First-principles data

transition-state theory on ωB97M-V//r²SCAN+rVV10 predicts that tetrakis(dimethylamido)hafnium adsorbed on a full inhibitor layer of FC6H4NH2 (bound by FC6H4NH2 + OH* → C6H5NF* + H2O; 3.3 per nm²) on a-HfO2 slab with 6.7 surface OH per nm² (1.19 nm² cell, gas at 10 Pa) (remark: not checked against measurements; one patch of a glass that a learned potential made; with estimated vibrations) has a common logarithm of the fraction of sites occupied by the intact molecule at equilibrium at 250 °C, disregarding reactions of -7.0.
r²SCAN+rVV10 predicts that the reaction Co(CO)3(NO) → Co(CO)3* + NO* at a full inhibitor layer of butanethiol (bound by BuSH → C4H9S* + ½ H2; 5.6 per nm²) on pristine TiN(100) (1.78 nm² cell) (remark: not checked against measurements; other bonds change too; the inhibitors move aside, over an unknown barrier; the reference layer relaxed to a lower form; the top is only an upper limit; the top may be a constrained point on the way into the layer) has an E_TS − E(separated reactants) of 2.04 eV and a change in transition-state energy on inhibition, inhibited minus uninhibited, most favourable site on each surface of 3.36 eV.